Calculated properties

Within r2SCAN+rVV10, ZnBe3Se4 (space group #215) (temperature: 300) is found to have a highest principal lattice thermal conductivity (LTC) at 300 K from an r2SCAN phonon BTE calculation of 28.73 W/m-K, an isotope-pure κ_ph at T = 300 K, averaged over directions (BTE, r2SCAN) of 32.78 W/m-K, a four-phonon scattering fraction for heat-carrying modes at 300 K from the Boltzmann transport equation with r2SCAN of 6.4 %, a phonon mean free path at 50% cumulative lattice thermal conductivity at 300 K (BTE, r2SCAN) of 148.8 nm, a BTE-calculated LTC along the a axis at 300 K using r2SCAN of 28.73 W/m-K and a b-axis lattice thermal conductivity at 300 K from the Boltzmann transport equation with r2SCAN of 28.73 W/m-K. NaTl2AgMo9Se11 (space group #2) was studied in DFT (r2SCAN), where its highest principal lattice thermal conductivity (LTC) at 300 K from an r2SCAN phonon BTE calculation equals 0.36 W/m-K.